zinc-blende ZnO, iron-for-zinc substitution, 1/16 substitution by optB88-vdW (remark: doubtful: it includes the strain energy of another functional's geometry) => substitution energy E_sub 1.25 eV
C40 WSi2, cadmium-for-silicon substitution, 1/18 substitution by HSE06 (remark: doubtful: it includes the strain energy of another functional's geometry) => substitution energy E_sub 2.42 eV
monoclinic PbTi3O7 (P21/m), antimony-for-titanium substitution (site 3 of 3), 1/12 substitution by HSE06 => substitution energy E_sub 7.28 eV
tetragonal Mg2ZrO4 (I41/amd), gallium-for-magnesium substitution, 1/8 substitution by LDA (remark: doubtful: it includes the strain energy of another functional's geometry) => substitution energy E_sub 4.37 eV
Y2NiGe3 (P6/mmm), Pt substituting for Ni, 1 in 4 by MACE-MPA-0 (machine-learned potential) => substitution energy E_sub -0.69 eV
WPt6In (P4/mmm), Cd substituting for In, 1 in 4 by r2SCAN+SOC (remark: doubtful: it includes the strain energy of another functional's geometry) => substitution energy E_sub 0.16 eV
trigonal InGa3N4 (P3m1), tin-for-gallium substitution (site 3 of 6), 1/18 substitution by PBEsol => substitution energy E_sub 2.17 eV
tetragonal ZrTa4 (I4/m), scandium-for-tantalum substitution, 1/20 substitution by PBEsol => substitution energy E_sub 0.48 eV
SnGe11 (C2), B substituting for Ge (site 4 of 6), 1 in 22 by r2SCAN+SOC (remark: doubtful: it includes the strain energy of another functional's geometry) => substitution energy E_sub 1.48 eV
Cs2CaCd2Te4 (P-1), Ba substituting for Cs, 1 in 8 by HSE06 => substitution energy E_sub 0.26 eV
orthorhombic Hf3ZrCo2 (Pmc21), gold-for-cobalt substitution (next to 5 Hf and 2 Zr), 1/8 substitution by LDA (remark: doubtful: it includes the strain energy of another functional's geometry) => substitution energy E_sub 0.12 eV
chalcopyrite AgGaS2 (I-42d), Fe substituting for Ga, 1 in 8 by r²SCAN => substitution energy E_sub 1.00 eV